First-principles data

thermal ALD of Ru on Ru(10-15) from Ru(cymene)(chd), then H2 (doses: 10 Pa for 2 s then 100 Pa for 10 s, with 5 s purges, chd: 1,3-cyclohexadiene, cymene: p-cymene) was studied in a mean-field microkinetic model on optB88-vdW//rev-vdW-DF2 (worse than guessing on published processes) (remark: this model missed its lab check; every site acts as a step edge in the model; the precursor already loosens a ligand as it lands; the model has no sink for the precursor's carbon, so any that stays limits growth; no growth of Ru, with solid C favoured; that may be false, as this functional puts deposition too far uphill; not yet steady), where its net Ru growth per cycle (100 °C) equals 0.057 atoms/nm².